Crystal & Space group & Theory & Result \\
\hline
CsAsF6 & R-3m & HSE06 & theoretical energy band gap 8.21 eV \\
Fe3O4F & C2/c & r2SCAN & E_form -1.79 eV per atom \\